Task: estimate the GGA-PBE result for trigonal yttrium oxyselenide (space group P-3m1).
Answer: total magnetic moment per atom 0.00 Bohr magnetons per atom

Task: estimate the HSE result for monoclinic SrCaP4O12 (space group C2).
Answer: total magnetic moment per atom 0.00 Bohr magnetons per atom

Q: What does r2SCAN+U give for rhombohedral strontium hexafluorotitanate (space group R-3m)?
A: The total magnetic moment per atom is 0.00 Bohr magnetons per atom.

Task: estimate the r²SCAN result for trigonal U7As2N10 (space group P-3m1).
Answer: total magnetic moment per atom 0.32 Bohr magnetons per atom

Q: What does r2SCANh give for orthorhombic Li3CuO2 (space group Pnnm)?
A: The total magnetic moment per atom is 0.00 Bohr magnetons per atom.

Q: What does r²SCAN give for orthorhombic Ca2Ni5Zn5 (space group Cmmm)?
A: The total magnetic moment per atom is 0.00 Bohr magnetons per atom.

Q: What does r²SCAN give for ZrTiC2 (space group Fd-3m)?
A: The total magnetic moment per atom is 0.00 Bohr magnetons per atom.

Task: estimate the r2SCAN+rVV10 result for stannite CuZn2GaSe4 (space group I-42m).
Answer: total magnetic moment per atom 0.00 Bohr magnetons per atom